Co native oxide surface model: wurtzite CoO(0001), 5.7 OH/nm², all bridging, reaction O-H* + HfCp2Me2 → O-Hf(C5H5)2Me* + CH4 (HfCp2Me2 = bis(cyclopentadienyl)dimethylhafnium), supercell area of 1.40 nm² by r2SCAN+rVV10 (remark: not checked against measurements) => ΔE_r for forming the adsorbed products from the non-interacting reactants -2.10 eV, reaction energy from the separated reactants to the separated products -1.74 eV, reaction energy including product desorption, relative to the separated reactants, with the surface annealed -2.44 eV, energy cost of desorbing the volatile by-product 0.37 eV